Simulation summary

the product complex of the gas-phase abstraction IrCl3 + H → IrCl2 + HCl (quartet) was studied in PBE0-D3(BJ)//ωB97X-D3(BJ) (remark: not checked against measurements; strong spin-orbit coupling is left out), where its ΔH_298 with respect to the isolated reactants equals -187.5 kJ mol⁻¹.
half-Heusler MgAuSn (F-43m, no. 216) was studied in r2SCAN + spin-orbit coupling (remark: not checked against measurements), where its ρλ at constant λ equals 12.6 ×10⁻¹⁶ Ω m².
An O atom (bonded to 2 In and 2 Ga at 1.84 to 2.51 Å) in amorphous In-Ga-Zn oxide (In:Ga:Zn = 3:1:1) (defect-free, quenched sample 4) was studied in r2SCAN with semicore states (remark: such values missed their lab check; a learned potential made the glass), where its ¹⁷O quadrupole coupling C_Q (eQV_zz/h) equals 3.13 MHz.
NiCp adsorbed on Al/Ni-terminated NiAl(110) precovered with 12.8 Al per nm² (simulation cell of 0.94 nm² in the surface plane) was studied in rev-vdW-DF2, where its shortest adsorbate-to-substrate Ni–Al bond distance equals 2.40 Å, its d_max(Ni-C) within the adsorbate equals 2.14 Å and its largest C-C bond length inside the adsorbate equals 1.43 Å.
Within HSE, V_O–N complex near the a-Al2O3/a-InGa3Zn2O8 interface (d_int = 1.1 Å (in a-InGa3Zn2O8, from interface #1)) (remark: one site in one model; this method missed its lab check) is found to have an isotropic N-14 hyperfine coupling constant of the atom with the largest spin density, charge state +3 of 25.4 MHz.
The reaction O-H* + HfCpCl3 → O-Hf(C5H5)Cl2* + HCl (HfCpCl3 = trichloro(cyclopentadienyl)hafnium) on amorphous TiO2 with 4.1×10¹⁴ OH/cm² (lateral cell area: 1.46 nm²) was studied in r2SCAN+rVV10 (remark: one patch of a glass that a learned potential made), where its d_TS(H–Cl) of the bond formed in the reaction equals 1.42 Å, its d_TS(Hf–O) of the bond formed in the reaction equals 2.19 Å, its d_TS(O–H) of the bond cleaved in the reaction equals 1.43 Å, its d_TS(Hf–Cl) of the bond cleaved in the reaction equals 3.28 Å, its lower limit of the transition-state imaginary frequency equals 277 1/cm and its zero-point correction to the TS energy referenced to the separated reactants equals -0.07 eV.
gaseous CH2=C=O (name: ketene) was studied in ωB97M-V//ωB97X-D3(BJ) (remark: the ion is at best metastable), where its adiabatic electron affinity (AEA) equals -0.34 eV.
the gas-phase protolysis CoCp(CO)2 + N2H4 → Co(NH2NH)(CO)2 + CpH was studied in ωB97M-V//ωB97X-D3(BJ) (remark: this method missed its lab check on transition metals' reaction enthalpies), where its ΔH_r(T = 298 K) equals 111.9 kJ mol⁻¹, its reaction Gibbs free energy (T = 100 °C, p = 1 bar) equals 108.3 kJ mol⁻¹, its reaction Gibbs free energy (T = 200 °C, p = 1 bar) equals 107.1 kJ mol⁻¹, its reaction Gibbs free energy (T = 300 °C, p = 1 bar) equals 105.8 kJ mol⁻¹ and its reaction Gibbs free energy (T = 400 °C, p = 1 bar) equals 104.5 kJ mol⁻¹.
Within r2SCAN+rVV10, HBr adsorbed on hydroxylated monoclinic HfO2(-111), with 2.3 terminal OH, 2.3 bridging OH and 2.3 H2O per nm² (coverage 0.76 per nm², reacted: split into Br (on Hf) and H (on O), 1 Br-H bond opened) (remark: not checked against measurements; other products may be lower) is found to have a reactive adsorption energy from the gas (negative if exothermic) of -1.70 eV.
a bilayer of MoSSe (S-Mo-Se from the bottom) in AbA CaC stacking (stacking order: bottom → top, anions: uppercase) was studied in rev-vdW-DF2 (remark: not checked against measurements; sensitive to the choice of valence shells), where its ΔE relative to AbA BcB stacking equals 8.12 meV per unit cell and its interlayer separation measured between the facing planes of atoms equals 3.112 Å.
A C atom (bonded to O, and to O and Ga of the surface) of intact adsorbed CO on amorphous InGaZnO4 with 6.9 OH per nm² (coverage 0.86 per nm²) was studied in r2SCAN+rVV10 (remark: one small patch, and a learned potential made the glass; the surface is metastable, as it has a lower form; at best metastable, as a reacted form is lower; a bond of the surface opens), where its carbon–oxygen bond length equals 1.20 Å, its d(C–O_surf) equals 1.36 Å, its d(C–Ga_surf) equals 2.00 Å and its vertical position with respect to the top non-H surface atom prior to adsorption equals -1.4 Å.
the gas-phase reaction BMe2(NHMe) → BMe2 + NHMe was studied in a collision-limit estimate on ωB97M(2)//PBE0-D3(BJ) (remark: not checked against measurements), where its log10 of the upper limit to the high-pressure-limit rate constant (s⁻¹) at 200 °C equals -41.0, its log10 of the upper limit to the high-pressure-limit rate constant (s⁻¹) at 300 °C equals -30.4 and its log10 of the upper limit to the high-pressure-limit rate constant (s⁻¹) at 400 °C equals -22.9.